At the ωB97M-V//ωB97X-D3(BJ) level, MoO2ClBr → MoO2Cl + Br (gas phase) (remark: not checked against measurements) shows a bond dissociation energy at 0 K of 3.39 eV.

At the rev-vdW-DF2 level, Si5H12 on clean Cu(111) (molecular adsorbate, areal density 1.14 nm⁻²) (remark: partly dissociated, with a bond stretched by over 18%; at best metastable, as a reacted form is lower in r2SCAN+rVV10) shows a shortest bond from adsorbate Si to surface Cu of 2.32 Å.

According to CCSD(T)//ωB97X-D3(BJ), gaseous Co(CO)3 (name: tricarbonylcobalt) (remark: a large triples correction; spin-contaminated) has an adiabatic ionization energy of 7.30 eV.

At the transition-state theory on HSE06-D3(BJ)//r2SCAN+rVV10 level, the reaction O-H* + Ru(chd)(CO)3 → O-Ru(CO)3(chd·H)* (Ru(chd)(CO)3 = tricarbonyl(1,3-cyclohexadiene)ruthenium) on β-Si3N4(0001) with 6.0 OH and 6.0 NH per nm² (1.50 nm² cell, gas at 10 Pa) (remark: r2SCAN+rVV10 missed its lab check on sticking probabilities; a lower path may exist; the product can fall back, so it assumes a further step that takes 1 s; the slab has a lower form; with estimated vibrations) shows a log10 of the net rate per site in s⁻¹, ignoring competing reactions (150 °C) of -14.4, a log10 of the net rate per site in s⁻¹, ignoring competing reactions (250 °C) of -14.3, a log10 of the net rate per site in s⁻¹, ignoring competing reactions (350 °C) of -14.3 and a log10 of the net rate per site in s⁻¹, ignoring competing reactions (450 °C) of -14.2.

According to r2SCAN+rVV10, one N2 molecule in ordinary-density a-SiO2 constructed with a bond-switching algorithm (transition-state structure in the ring of 8 Si and 8 O forming one cell's limiting constriction, whose centre lies 2.03 Å from the nearest atom of the undistorted network, shortest contact 2.52 Å from guest N to host O) (remark: the glass is a bond-switching model; the top is approximate, as no saddle converged) has a harmonic wavenumber of the guest with the glass held still (highest mode) of 2490 cm-1, a harmonic wavenumber of the guest with the glass held still (2nd highest mode) of 300 cm-1, a harmonic wavenumber of the guest with the glass held still (3rd highest mode) of 290 cm-1, a harmonic wavenumber of the guest with the glass held still (4th highest mode) of 130 cm-1 and a harmonic wavenumber of the guest with the glass held still (5th highest mode) of 110 cm-1.

According to harmonic transition-state theory on r2SCAN+rVV10//rev-vdW-DF2, C2H5* → C2H4* + H* on Ru(0001) (remark: the same calculation in rev-vdW-DF2 missed its lab check on barriers) has a log10 of the forward rate constant in s⁻¹ (200 °C) of 12.0, a log10 of the forward rate constant in s⁻¹ (300 °C) of 12.1, a log10 of the forward rate constant in s⁻¹ (400 °C) of 12.2 and a log10 of the backward rate constant in s⁻¹ (300 °C, per site at unit coverages) of 6.8.

According to PBE0-D3(BJ)//ωB97X-D3(BJ), the NbF5⁻ + CO channel of dissociative attachment to NbF5(CO) in the gas phase (remark: not checked against measurements) has a thermochemical threshold energy at 0 K of -1.48 eV.

At the LAK on r2SCAN geometries level, an O atom (neighbours Zn at 2.08 Å (which has 4 O), In at 2.17 Å (4 O), In at 2.22 Å (5 O), In at 2.35 Å (5 O); 2.0 Å from the defect) at an O vacancy (charge +1; the missing O was bonded to 4 In; nearest metals In at 1.9 Å, In at 2.1 Å, In at 2.1 Å, In at 2.5 Å and Zn at 3.2 Å) in amorphous InGaZnO_x (In/Ga/Zn molar ratio 5/1/3) (remark: not checked against measurements; a learned potential made the glass; the structure isn't a minimum in HSE06; it may ionize in a larger cell; this form is never the stable one in HSE06) shows an isotropic ¹⁷O hyperfine coupling of -78.0 MHz, a principal ¹⁷O hyperfine value (smallest in size) of -68.0 MHz, a principal ¹⁷O hyperfine value (middle in size) of -68.0 MHz and a principal ¹⁷O hyperfine value (largest in size) of -98.0 MHz.